{"formula": "BaRhSbO6", "sg": "P312", "xc": "r2SCAN+rVV10", "largest local magnetic moment (spin contribution) [Bohr magnetons]": 1.095}
{"formula": "Ba6PtAu2Zn", "sg": "R3", "case": "neutral vacancy on the Ba sublattice (site 1 of 2), pure-element reservoirs, 30-atom supercell", "xc": "DFT (r2SCAN)", "E_f [eV]": 1.5}
{"formula": "PbTa2V2O11", "sg": "R-3m", "xc": "DFT-PBEsol", "average electron effective mass [m₀]": 0.95}
{"formula": "Ta2WGe3Si3", "sg": "C2", "case": "Hf substituting for Ta, 1 in 6", "xc": "DFT-PBEsol", "DOS near EF (about ±0.4 eV) [states/eV per atom]": 0.304}
{"formula": "Mn2IrAl(110) slab", "sg": "F-43m", "case": "thickness t = 6.2 Å", "xc": "DFT (LDA)", "total magnetic moment per atom [μ_B/atom]": 1.8}
{"formula": "β1-Ni3Si", "case": "Ru-on-Ni substitution, 1/24 substitution", "xc": "DFT (r2SCAN)", "ΔE_sub [eV]": 0.9}
{"formula": "ScNiP", "sg": "Pnma", "xc": "DFT (r2SCAN)", "average volume per atom [Å³ per atom]": 14}
{"formula": "La4CoCl5(010) slab", "sg": "C2/m", "case": "thickness t = 8.7 Å", "xc": "hybrid DFT (HSE06)", "IP [eV]": 2.4}
{"formula": "ordered Cd0.75Hg0.25Se(110) slab", "sg": "Pmc21", "case": "thickness t = 11.3 Å", "xc": "PET-OMAD-S (machine-learned potential)", "surface energy γ [J m-2]": 0.3}
{"formula": "Y5Ru2O12", "sg": "C2/m", "case": "Fe-on-Ru substitution, 1/4 substitution", "xc": "mBEEF", "remark": "doubtful: it includes the strain energy of another functional's geometry", "ΔE_sub [eV]": -0.5}
{"formula": "MgTi2Sn", "sg": "P4/mmm", "case": "In-on-Mg substitution, 1/8 substitution", "xc": "WC", "remark": "doubtful: it includes the strain energy of another functional's geometry", "ΔE_sub [eV]": -0.3}
{"formula": "MoNi2", "sg": "I4/mmm", "xc": "DFT-PBEsol", "formation energy per atom [eV atom⁻¹]": 0.0}
{"formula": "FeCoPtNi", "sg": "I-4m2", "case": "(100) surface, 7.3 Å film", "xc": "HISS", "largest local magnetic moment (spin contribution) [Bohr magnetons]": 3.512}
{"formula": "Rh4NiIn5", "sg": "P4/mmm", "xc": "SOGGA11", "DOS near EF (about ±0.4 eV) [states/eV per atom]": 0.457}
{"formula": "Pd13In3", "sg": "Amm2", "case": "Cd-on-In substitution (next to 1 In and 11 Pd), 1/6 substitution", "xc": "DFT (r2SCAN)", "cell parameter a [angstrom]": 8.122, "b-axis length [angstrom]": 7.644, "c-axis lattice parameter [angstrom]": 8.106, "doped-site bond distance d_avg, averaged over the 12 nearest neighbours [angstrom]": 2.832, "change in average atomic volume [%]": -0.130}
{"formula": "IrNiSi(110) slab", "sg": "F-43m", "case": "thickness t = 7.7 Å", "xc": "r2SCAN+rVV10", "DOS near EF (about ±0.2 eV) [states/eV per atom]": 0.588}
{"formula": "Cs3PdH5", "sg": "P4/mbm", "case": "neutral vacancy on the Pd sublattice, calculated in a cell of 36 atoms", "xc": "optPBE-vdW", "calculated max. energy gap near EF [eV]": 1.877, "calculated HOMO-LUMO energy gap ΔEHL [eV]": 0.000}
{"formula": "NbO-type WN(110) slab", "case": "thickness t = 12.5 Å", "xc": "DFT-PBEsol", "surface energy γ [J m-2]": 3.7}
{"formula": "ordered Mg0.4Cd0.4Hg0.2Se0.2Te0.8", "sg": "C2", "xc": "PET-OMat-S+D3(BJ) (machine-learned potential)", "vt (polycrystal) [km s⁻¹]": 1.522, "Debye temperature from elastic constants [K]": 159.7}
{"formula": "ordered TaSe1.75S0.25", "sg": "Pm", "xc": "mTASK", "remark": "doubtful: the cells may differ in a second way, such as a distortion that only some of them made, so their differences needn't come from the stated change", "DOS near EF (about ±0.4 eV) [states/eV per atom]": 0.460}
{"formula": "Ba2O", "sg": "P4/nmm", "case": "(100) surface, 12.6 Å film", "xc": "MS-PBEl", "remark": "doubtful: it includes the strain energy of another functional's geometry", "surface energy γ [J m-2]": 0.2}
{"formula": "YScRuAg", "sg": "P4mm", "case": "(110) surface, 4.7 Å film", "xc": "HSE12s+SOC", "remark": "doubtful: it includes the strain energy of another functional's geometry", "surface energy γ [J m-2]": 1.3}
{"formula": "VSe5", "sg": "Cmcm", "case": "2D sheet, 1 monolayer", "xc": "DFT (LDA)", "spin polarization ratio near the Fermi energy [%]": 64.87, "largest local magnetic moment (spin contribution) [Bohr magnetons]": 1.007}
{"formula": "ordered Rb0.5Na0.5MgP", "sg": "P4mm", "case": "Ba-on-Rb substitution, 1/8 substitution", "xc": "DFT (r2SCAN)", "ΔE_sub [eV]": 0.0}